compound; symmetry; functional; result
MnV4S8; C2/m; r2SCAN; "Mn 3d orbital occupancy per atom 5.3; normalized first moment of the occupied Mn 3d projected density of states about the VBM -3.09 eV; V 3d orbital occupancy per atom 3.7; normalized first moment of the occupied V 3d projected density of states about the VBM -2.47 eV; S 3p orbital occupancy per atom 4.6; normalized first moment of the occupied S 3p projected density of states about the VBM -3.43 eV"
TlCuMnTe2; I-4m2; HSE06; theoretical band gap 1.07 eV